DFT results

When a cubic nickel(112) slab in Fm-3m (stepped surface with (111) terraces, unreconstructed) is calculated with GGA-PBEsol (remark: not checked against measurements), the work function is 4.89 eV. As measured, Ni (Fm-3m) has a work function of 5.15 eV (clean metal electrode).

We ran optB88-vdW//rev-vdW-DF2 on the reaction Ti(N(CH3)2)2(NH3)(Cp)* → Ti(N(CH3)2)(NH3)(Cp)* + N(CH3)2* on N/Ti-terminated TiN(100) (remark: the same calculation in rev-vdW-DF2 missed its lab check; the barrier may be too low, as DFT didn't follow the whole path) and found that its activation barrier from the adsorbed reactant is 0.54 eV.

We ran r²SCAN on S_Sb substitutional defect at a 90° Shockley partial with Sb core in cubic gallium antimonide in F-43m (Burgers vector 1/6⟨112⟩, line along ⟨110⟩, glide plane (111), core structure: glide set, with the double-period reconstruction, one defect per 17.3 Å of line) and found that its distance from S to its nearest atom (in the bulk, charge +1) is 2.54 Å and its Löwdin charge of S (in the bulk, charge +1) is -0.11 e.

When one Fe atom on free-standing monolayer h-BN with a six-atom hole (one ring) whose 6 rim atoms each carry one H (where it lands) is calculated with r2SCAN+rVV10, the shortest Fe-H distance is 1.90 Å.

When (001)-oriented polar orthorhombic Hf0.5Zr0.5O2 (space group Pca2_1) between short-circuited (110)-oriented molybdenum electrodes (8 cation planes thick, ordered alloy, bcc Mo strained to fit the film, abrupt single-domain model, polarization counted from cubic fluorite, polarized from bottom to top, with one O moved from the film's outermost layer into the electrode at the top interface, one per 79 Å², neutral cell) is calculated with r2SCAN+rVV10 (remark: not checked against measurements), the number of electrons that the defect gives the top electrode's own atoms (Bader) is -0.22.

We ran HSE06 on a P_Ga center in cubic ordered Ga0.875Al0.125As in F-43m (chemically ordered alloy, 4a site, 4 As neighbors, mean bond length 2.46 Å, elemental reservoirs) (remark: not checked against measurements) and found that its formation energy with Fermi level in mid gap is 2.73 eV, its most stable charge with Fermi level in mid gap is 1 e, its formation energy with Fermi level at valence band top (charge +2) is 1.26 eV, its formation energy with Fermi level at valence band top (charge +1) is 1.99 eV and its formation energy with Fermi level at valence band top (charge 0) is 3.03 eV.

We ran r²SCAN on a Ga atom (bonded to 4 O; 3.36 Å from the defect) at an O vacancy (charge 0; the missing O was bonded to 2 Ga and 1 Zn; nearest metals Ga at 1.3 Å, Zn at 1.9 Å, Ga at 2.7 Å, Zn at 2.8 Å and In at 3.4 Å) in amorphous indium gallium zinc oxide with an atomic ratio of In:Ga:Zn = 2:1:2 (remark: such values missed their lab check; a learned potential made the glass; includes a lasting rearrangement of the glass) and found that its quadrupole coupling C_Q of ⁷¹Ga is -18.6 MHz and its field-gradient asymmetry η is 0.27.

When an O atom (bonded to 1 Ga and 2 Zn; 2.80 Å from the defect) at interstitial H (charge -1; as a hydroxyl; nearest metals Zn at 2.6 Å, In at 2.8 Å, Ga at 2.8 Å, In at 2.8 Å and Zn at 2.9 Å) in amorphous indium gallium zinc oxide with an atomic ratio of In:Ga:Zn = 3:1:2 is calculated with r²SCAN (remark: such values missed their lab check; a learned potential made the glass; it may ionize in a larger cell; metals trap two of the electrons, and in HSE06 such forms are almost never as stable as charge +1), the quadrupole coupling C_Q of ¹⁷O is 4.57 MHz and the field-gradient asymmetry η is 0.08.

We ran RPBE//rev-vdW-DF2 on the reaction MoCp(CO)2(NO)* + O* → MoCp(CO)(NO)* + CO2* on Mo(110) precovered with 11.4 O per nm² (slab area 1.75 × 10⁻¹⁴ cm² per cell) (remark: the layer has a lower arrangement that the search missed; the layer rearranges into a higher form than its reference, and a lower one may exist; the clean surface's cell may differ in width; the clean surface's value is doubtful) and found that its energy of the transition state less that on the clean surface, both relative to the gas is 3.46 eV.

When a C atom (in C4H9S; bonded to 2 H, C and S) of reacted BuSH (split into C4H9S (on Zr) and H (on O)) on bare monoclinic ZrO2(-111) (coverage 0.75 per nm²) is calculated with r2SCAN on r2SCAN+rVV10 geometries (remark: other products may be lower), the Bader charge of C (ground state) is -0.04 e, the Bader charge of C (with the core hole, counting its charge) is -1.07 e and the adsorbate's gain of Bader electrons with the core hole (which overstates the charge transfer) is 0.22.

When the reaction Hf* + F* + C2H6(g) → Hf(C2H5)* + HF(g) at a top Hf atom (originally bonded to 6 F) on HfF4(-111) (1.78 nm² cell) is calculated with ωB97M-V//r2SCAN+rVV10 (remark: not checked against measurements), the reaction energy of the ligand's uptake is 2.27 eV.

When a Mo_Ga center in ZB gallium arsenide (total magnetic moment 1 μB for q = 0 and 0 μB for q = -1) is calculated with DD-r2SCAN (remark: the spin is unsure; such values missed their lab check), the relaxation energy (charge 0, from the geometry of charge -1) is 0.07 eV, the Huang Rhys factor (charge 0, from the geometry of charge -1) is 3.0, the effective phonon energy (charge 0, along the 0/-1 configuration coordinate) is 20 meV, the relaxation energy (charge -1, from the geometry of charge 0) is 0.07 eV, the Huang Rhys factor (charge -1, from the geometry of charge 0) is 3.0 and the effective phonon energy (charge -1, along the 0/-1 configuration coordinate) is 21 meV.

We ran r2SCAN+rVV10 on one Ar atom in amorphous Ga2O3 (at one cell's bottleneck, centred 1.81 Å from the nearest atom of the undisturbed glass, closest contact Ar to O 2.50 Å) (remark: not checked against measurements; a learned potential made the glass; bonds of the glass change; what the saddle joins is unconfirmed; a lower path may be missing; the top is approximate, as no saddle converged) and found that its barrier to permeation (highest point of the easiest path through the glass, relative to the free gas) is 5.06 eV, its barrier to diffusion (highest point of the easiest path through the glass, relative to the lowest site) is 4.10 eV and its zero-point correction to the barrier to permeation is 0.03 eV.

When the gas-phase reaction Mo(N(CH3)2)4 + cyclo[OSiH2OSiH2] → Mo(OSiH2OSiH2N(CH3)2)(N(CH3)2)3 (second reactant: a molecular model of a siloxane ring of two Si; surface modeled: silica) is calculated with transition-state theory with Eckart tunneling on ωB97M-V//ωB97X-D3(BJ) (remark: not checked against measurements; part of the path wasn't followed, so the barrier may be higher; overstated, as the saddle lies below the reactants), the log10 of the rate constant in cm³ molecule⁻¹ s⁻¹ (100 °C, high-pressure limit) is -9.6, the log10 of the rate constant in cm³ molecule⁻¹ s⁻¹ (200 °C, high-pressure limit) is -9.6, the log10 of the rate constant in cm³ molecule⁻¹ s⁻¹ (300 °C, high-pressure limit) is -10.0 and the log10 of the rate constant in cm³ molecule⁻¹ s⁻¹ (400 °C, high-pressure limit) is -10.7.

When a V atom (in Cl2H2O2V; bonded to 2 O and 2 Cl, and to O of the surface) of the adsorbed product of the step O-VOCl2* + H2O → O-VCl2(OH)2* (earlier: VOCl3 binds at O-H and loses Cl as HCl) on SiO2(101) (α-cristobalite, single SiOH: 4.9 nm⁻²) (coverage 0.61 × 10¹⁴ cm⁻²) is calculated with HSE06 ΔSCF on r2SCAN+rVV10 geometries (remark: its lab check passed, but had no case like this; its calibration, in a metal, may not carry over; the product may have lower forms; less sure, as electrons probably drifted into a level that the hole pulls down; less sure for a transition metal in a compound), the core-level V 2p3/2 binding energy (from the vacuum level of the adsorbate-free surface, calibrated to one measured line) is 524.22 eV.

We ran r²SCAN on an O atom (bonded to 3 In; to 3 In and 1 Zn without the defect; 3.12 Å from the defect) at an O vacancy (charge +2; the missing O was bonded to 3 In; nearest metals In at 2.2 Å, In at 2.4 Å, In at 2.7 Å, Zn at 2.9 Å and In at 3.4 Å) in amorphous oxide of In and Zn in the atomic ratio 5:1 (remark: not checked against measurements; a learned potential made the glass; without the cell's charged background, about 0.2 eV higher per unit of positive charge; with the core hole its sign may differ) and found that its initial-state O 1s binding-energy shift (relative to its element's mean in the defect-free film) is 0.43 eV and its initial-state O 1s binding-energy shift (relative to the same atom without the defect) is 0.08 eV.